When VTlCs₂Se₄ [I4̄2m, #121] is calculated with PET-OMAD-S+D3(BJ) (machine-learned potential), the lowest zone-center optical phonon frequency (negative if imaginary) is 31.78 cm-1.
When a (110) slab of AlPtTa [F4̄3m, #216] (19.1 Å thick) is calculated with WC (remark: doubtful: it includes the strain energy of another functional's geometry), the surface energy per unit area is 2.7 J m-2.
When HfSn₂F₈ [C2/m, #12] is calculated with HSE06 (remark: doubtful: it includes the strain energy of another functional's geometry), the ΔE_f is -3.1 eV atom⁻¹.
When the (110) surface of Ta5Mo4Pt [P4/mmm] (9.1 Å film) is calculated with vdW-DF3-opt2 (remark: doubtful), the density of states within about 0.2 eV of the Fermi energy is 0.753 states/eV per atom.
We ran PBEsol on a (110) slab of Cu₂Au [I4/mmm, #139] (8.6 Å thick) and found that its surface energy per unit area is 1.3 J m-2.
We ran HSE12s on a (100) slab of Ni₈PtCo₄ [C2/m, #12] (7.8 Å thick) (remark: doubtful: the cells may be in different spin or electronic states, so their differences needn't come from the stated change) and found that its highest spin magnetic moment among all atomic sites is 2.619 μ_B.
When a (101) slab of cadmium sulphide (CdS) [P4₂/mnm, #136] (10.7 Å thick) is calculated with optB88-vdW, the theoretical bandgap is 1.6 eV. As measured, bulk CdS (P63mc) has a band gap of 2.42 eV (bulk).
When a (110) slab of cesium hexachlororuthenate (Cs₂RuCl₆) [Fm3̄m, #225] (14.3 Å thick) is calculated with HISS, the theoretical bandgap is 2.6 eV.
When cobalt on a lattice site in bcc gold (Co doping level: 6.25%) is calculated with r2SCAN+SOC, the density of states within about 0.4 eV of the Fermi energy is 0.313 states/eV per atom, the total spin moment per cell is 2.132 μ_B, the highest spin magnetic moment among all atomic sites is 2.084 μ_B and the magnitude of the largest atomic orbital magnetic moment is 0.051 μ_B.
When Ag substituting for Sb in Hf4Bi2SbP [P-3m1] (1 in 4) is calculated with SevenNet-0 (machine-learned potential), the ΔE_sub is 2.0 eV.
When a (112̄0) slab of HgLiRbF₆ [P312, #149] (8.1 Å thick) is calculated with HSE12s+SOC, the ionization potential is 9.0 eV.
We ran HSE06 on the (100) surface of PbCdSnTe3 [Imm2] (8.8 Å film) and found that its ionization potential is 4.8 eV.